Calculated properties

diamond cubic Si, $\mathrm{Be_{i}}$ defect, charge +1, spin 1/2, about D3d symmetry, nucleus: Si with 4 Si at 2.35 to 2.36 Å, 5.24 Å from the atom with the most spin, mean of 12 alike by HSE06 (remark: the isotropic part lacks core polarization) → ²⁹Si HFC A$_{xx}$ (principal value of smallest magnitude) -3.76 MHz, ²⁹Si hyperfine parameter A$_2$ (principal values ordered by magnitude) -4.02 MHz, silicon-29 hyperfine interaction along the principal axis of strongest coupling -5.81 MHz